Computed values

When a surface Hf atom (bonded to 3 O and 2 F, and to F of the adsorbate; 1.2 Å below the adsorbate-free surface's top heavy atom) beside reacted NF3 (split into NO (with O from the slab, with no bond to the surface) and 3 × F (on Hf)) on fluorine-terminated m-HfO2(001) with a bridging F density of 7.6 nm⁻² (coverage 0.95 per nm²) is calculated with r2SCAN ΔSCF on r2SCAN+rVV10 geometries (remark: its lab check passed, but had no case like this; one of several forms of this termination; the surface is metastable, as it has a lower form; its calibration, in a metal, may not carry over; other products may be lower; less sure for a transition metal in a compound), the Hf 4f7/2 binding energy (referenced to the vacuum level of the adsorbate-free surface, calibrated to one measured line) is 23.57 eV.